First-principles data

Calculations on a (110)-oriented surface of Ca1 Te4 Tm2 (#10) with r2SCAN yield a specific surface energy of 0.48 J/m^2.

With phonons alone in r2SCAN, at 300 K, we obtain for rock-salt thorium mononitride (#225) an electron λ_mfp (300 K, r2SCAN) of 4.6 nm.

With r2SCAN, harmonic, we obtain for Ga2 La1 (#191) (element: Ga) a min ω_opt(Γ) (r2SCAN, < 0 if imaginary) of 60 cm-1, a highest zone-centre mode frequency from r²SCAN, neglecting LO–TO splitting of 246 cm-1, a min. cell-doubling phonon freq. (r2SCAN, imaginary as negative) of 36 cm-1, a frequency of the leading phonon instability in r²SCAN (negative, 0 if no mode is unstable) of 0 cm-1, a max. phonon freq. (r2SCAN) of 247 cm-1 and a centre of gravity of the r²SCAN vibrational density of states of 128 cm-1.

Calculations on Mg4 P6 Rh7 (#229) with Meep, on r2SCAN+rVV10 yield a wire-grid polarizer extinction ratio at 365 nm of 27.7 dB and a 365 nm transmittance as a wire-grid polarizer of 66 %.

Calculations on MgZn4Te5 (I-4) (temperature: 300) with r2SCAN+rVV10 yield a κL along the highest-κ direction at 300 K (r2SCAN, BTE) of 14.57 W/m-K, an isotope-pure κph at T = 300 K, averaged over directions (BTE, r2SCAN) of 14.68 W/m-K, a four-phonon scattering rate of heat-carrying phonons normalized to their total rate at 300 K (Boltzmann equation, r2SCAN functional) of 20.2 %, a phonon mean-free-path at a normalised accumulated thermal conductivity of 0.5 at 300 K (Peierls–Boltzmann equation, r²SCAN) of 478.7 nm, a lattice thermal conductivity along the a axis at 300 K from the Boltzmann transport equation with r2SCAN of 14.57 W/m-K and a κ_lat,b (300 K, BTE, r2SCAN) of 14.57 W/m-K.

With HSE06, we obtain for melilite-type Y2Be2SiO7 (temperature: 300) a lattice thermal conductivity along the most conductive direction at 300 K from the Boltzmann transport equation with HSE06 of 7.60 W/m-K, a κL,avg (300 K, isotopically pure, BTE, HSE06) of 7.11 W/m-K, a four-phonon scattering fraction for heat-carrying phonons at 300 K (BTE, HSE06) of 6.6 %, a Λ at κ_cum/κL = 0.5 (HSE06 phonon BTE, 300 K) of 63.4 nm, a 300 K lattice thermal conductivity (LTC) along a from the Peierls–Boltzmann equation using HSE06 of 6.85 W/m-K and a BTE-calculated LTC along the b axis at 300 K using HSE06 of 6.85 W/m-K.

Calculations on a (21-30)-oriented surface of In3 Sc3 Zr2 (#193) with r2SCAN yield a work function φ of 3.88 eV.

Calculations on Au1 Lu1 O2 (#166) with r2SCAN yield a lattice thermal conductivity along the a axis at 300 K from the Boltzmann transport equation with r2SCAN of 8.86 W/m-K, a κ_lat,b (300 K, BTE, r2SCAN) of 8.86 W/m-K, a r2SCAN BTE lattice thermal conductivity along c at 300 K of 7.08 W/m-K, a phonon mean-free-path at a normalised accumulated thermal conductivity of 0.5 at 300 K (Peierls–Boltzmann equation, r²SCAN) of 33.9 nm, an isotope-pure κph at T = 300 K, averaged over directions (BTE, r2SCAN) of 8.27 W/m-K and a four-phonon scattering rate of heat-carrying phonons normalized to their total rate at 300 K (Boltzmann equation, r2SCAN functional) of 20.6 %.

With r2SCAN+rVV10, we obtain for Ga1 Ge3 Ni4 (#26) a mean atomic volume of 13.1 Å³/atom.

Calculations on chalcopyrite cadmium tin phosphide with HSE06 yield a Nv*K* (electrons, HSE06) of 0.9, a HSE06 electron effective mass along the lightest direction of 0.09 m_e, a largest principal electron effective mass (HSE06) of 0.09 m_e, a minimum vertical separation between the two lowest conduction bands near the CBM (HSE06) of 0.93 eV, an assured electron Fermi-surface complexity factor Nv*K* at the HSE06 level of 0.9 and an assured DOS mass md* for electrons from HSE06 of 0.09 m_e.

With r2SCAN+U, we obtain for Cd1 Cu1 Mn2 O6 (#12) (temperature: 300) a four-phonon scattering fraction for heat-carrying modes at 300 K from the Boltzmann transport equation with r2SCAN+U of 6.7 % and a MFP above which phonons contribute half of κL at 300 K from the Boltzmann transport equation with r²SCAN+U of 17.6 nm.

With r2SCAN+rVV10, we obtain for Al2C4As2N2H16S7 (#15) a density of 2.02 g/cc, an E_compound − E_competing phases of 22 meV atom⁻¹ and an atomisation energy per atom of 3.82 eV/atom.

Calculations on LaMnSi (P4/nmm) with r2SCAN yield a plasma frequency anisotropy ωp,mid/ωp,max along the principal axes of 1, a fraction of incident solar radiation absorbed by a flat surface of 51 %, a T_vis (daylight, 10 nm thick film) of 25 %, a −ε′/ε″ (633 nm) of 0.00, an optical reflectance for 633 nm light of 48 % and a reflectivity difference ΔR between polarisations at λ = 633 nm of 5 points.

With HSE06, we obtain for Cd1 Cu2 S3 Se1 Si1 (#8) a calculated band gap of 2.10 eV.

Calculations on Mo4 Nb5 Ti2 (#139) with r2SCAN yield a net magnetic moment μ of 0.00 μ_B/atom.

Calculations on Pt1 Sb2 Zr6 (#189) with r2SCAN, with independent particles yield an imaginary refractive index k of the film at 365 nm of 2.31 and a film refractive index at 365 nm of 2.59.